Computed values

Hf2ScN (P63/mmc, No. 194) (cell parameters taken from Hf2InN) was studied in DFT (r2SCAN), where its frequency of the lowest Γ-point optical mode (negative values denote imaginary frequencies) equals 44.33 cm^-1. SrCaAuAl (Amm2, No. 38) was studied in r²SCAN+SOC, where its density of states within about 0.2 eV of the Fermi energy equals 0.764 states/eV per atom and its average vF equals 4.187 10⁵ m/s. AlGeO3 (P-31m, No. 162) was studied in DFT-PBEsol, where its frequency of the lowest Γ-point optical mode (negative values denote imaginary frequencies) equals 191.8 cm^-1, its average high-frequency dielectric constant equals 3.588, its direction-averaged lattice contribution to the thermal conductivity at 300 K equals 39.16 W m⁻¹ K⁻¹, its lattice thermal conductivity perpendicular to the c axis at 300 K equals 44.53 W m⁻¹ K⁻¹, its lattice thermal conductivity parallel to c (300 K) equals 28.41 W m⁻¹ K⁻¹ and its isotropic average of the lattice thermal conductivity tensor at 300 K in the absence of isotopic disorder equals 40.54 W m⁻¹ K⁻¹. Within DFT (r2SCAN), YGaO2Se (P4mm, No. 99) is found to have a mean atomic volume of 16.3 Å3/atom. TaRhPt (P63/mmc, No. 194) (cell parameters taken from TaRhCo) was studied in DFT (r2SCAN) (remark: without LO-TO splitting), where its highest-frequency Γ mode without LO–TO splitting equals 281 cm^-1. Within hybrid DFT (HSE06), ordered KIn0.5Ga0.5S2 (I-4, No. 82) is found to have a ΔEf of -1.09 eV/atom. NbIrCo2 (P4/mmm, No. 123) ((110)-plane biaxial strain: -0.8%) was studied in DFT-PBEsol, where its mean atomic volume equals 12.5 Å3/atom. Within DFT (r2SCAN), Rb2OsO2F4 (C2/m, No. 12) is found to have a frequency of the lowest Γ-point optical mode (negative values denote imaginary frequencies) of 69.55 cm^-1, an average high-frequency dielectric constant of 2.546 and a direction-averaged n(0) of 1.596.